Simulation summary

* [Cr(SO$_4$)(H$_2$O)$_5$]+ (solvent: water), octahedral, quartet, ligand bound by 1 sulfuryl O; ligand, in any protonation state: sulfate: B3LYP-D4/C-PCM with no outer waters max. harmonic vib. freq. 3791 cm-1
* N on O's site in amorphous InGaZnO4 (cooled at 270 K/ps), at an O site originally bonded to Ga at 1.82 Å, In at 2.13 Å, In at 2.18 Å: r²SCAN (remark: a learned potential made the glass; not checked against measurements, and a related check on crystals missed; a single hole may be bound too weakly; one site in one model) charge-state transition level (0/+1) under the CBM 0.86 eV, charge-state transition level (−1/0) under the CBM 0.19 eV, charge-state transition level (0/+1) referenced to the VBM 0.38 eV, charge-state transition level (−1/0) referenced to the VBM 1.05 eV